Computed values

Within r²SCAN, the (010) Rh2B surface in Pnma (3.8 Å film) is found to have a density of electronic states g(E) within roughly 0.2 eV on either side of the Fermi level of 1.345 states/eV per atom.
Within TASK, the (100) ThIrSi3 surface in I4mm (6.4 Å film) is found to have a density of electronic states g(E) within roughly 0.2 eV on either side of the Fermi level of 0.509 states/eV per atom.
The (11-20) surface of Mg4Pd3Au in R-3m (9.0 Å film) was studied in r²SCAN, where its density of electronic states g(E) within roughly 0.2 eV on either side of the Fermi level equals 0.356 states/eV per atom.
Within r²SCAN, the (010) surface of Ti3B4 in Immm (8.1 Å film) is found to have a density of electronic states g(E) within roughly 0.2 eV on either side of the Fermi level of 0.589 states/eV per atom.
A film with its surfaces parallel to the (001) planes of NbRh (about 11 Å thick, with V for the outermost Nb) was studied in BLYP, where its density of electronic states g(E) within roughly 0.2 eV on either side of the Fermi level equals 1.032 states/eV per atom, its spin polarisation of the electronic states near the Fermi level equals -1.29 % and its maximum atom-resolved spin moment equals 1.245 μB.
Y2Ge3 in Immm was studied in PBEsol, where its density of electronic states g(E) within roughly 0.2 eV on either side of the Fermi level equals 0.346 states/eV per atom, its G_H equals 51.85 GPa, its E_Hill equals 128.5 GPa, its polycrystalline Poisson's ratio ν (Hill average) equals 0.239, its isotropic aggregate V_P equals 4.923 km/s and its isotropic aggregate V_S equals 2.883 km/s.
Within PBEsol, a film with its surfaces parallel to the (010) planes of Ta5Sn (about 14 Å thick ({110} on the underlying cubic axes)) is found to have a density of electronic states g(E) within roughly 0.2 eV on either side of the Fermi level of 0.969 states/eV per atom.
Within HSE06, the (101) surface of Y4Sc3 in I4/mmm (3.4 Å film) is found to have a density of electronic states g(E) within roughly 0.2 eV on either side of the Fermi level of 1.839 states/eV per atom.
Within MS1, the (100) LaFeCN surface in P4/nmm (3.6 Å film) (remark: doubtful) is found to have a density of electronic states g(E) within roughly 0.2 eV on either side of the Fermi level of 0.322 states/eV per atom.
Zr4AsN2S in P-6m2 was studied in r²SCAN, where its density of electronic states g(E) within roughly 0.2 eV on either side of the Fermi level equals 0.380 states/eV per atom.
Within PBEsol, the (100) NbPd8 surface in I4/mmm (12.4 Å film) is found to have a density of electronic states g(E) within roughly 0.2 eV on either side of the Fermi level of 0.970 states/eV per atom.
Within HISS, a film with its surfaces parallel to the (10-10) planes of Hf6Sn2Ge (about 13 Å thick (on the ordered crystal's own axes)) is found to have a density of electronic states g(E) within roughly 0.2 eV on either side of the Fermi level of 0.433 states/eV per atom.
tricopper silicide in Pm-3m was studied in r²SCAN, where its density of electronic states g(E) within roughly 0.2 eV on either side of the Fermi level equals 0.265 states/eV per atom and its ⟨v_F⟩ equals 10.43 10⁵ m/s.
the (100) Pd2PtSn2 surface in Cmc2_1 (6.5 Å film) was studied in r²SCAN+D3(BJ)-ATM (remark: doubtful), where its density of electronic states g(E) within roughly 0.2 eV on either side of the Fermi level equals 0.372 states/eV per atom.
the (110) Mg4Ga2N surface in I4_1/amd (7.5 Å film) was studied in HSE06 (remark: doubtful), where its density of electronic states g(E) within roughly 0.2 eV on either side of the Fermi level equals 0.355 states/eV per atom.
Within HSE06, the (110) Sc5CoNi4 surface in P4/mmm (8.8 Å film) is found to have a density of electronic states g(E) within roughly 0.2 eV on either side of the Fermi level of 0.376 states/eV per atom, a spin polarisation of the electronic states near the Fermi level of 24.66 % and a maximum atom-resolved spin moment of 1.607 μB.